First-principles data

With PBE0-D3(BJ) on r2SCAN+rVV10 geometries, we obtain for the reaction Si-O + HF → Si-F + H-O of one molecule with one Si-O bond in amorphous Al2SiO5 (at one 1.64 Å bond picked as typical, with the attacked Si bonded to 4 O, and the leaving O to 1 Si and 1 Al at an angle of 129° to the bond) (remark: a learned potential made the glass; the molecule splits at another bond first) a computed gap of the cell at Γ (in the product) of 6.43 eV.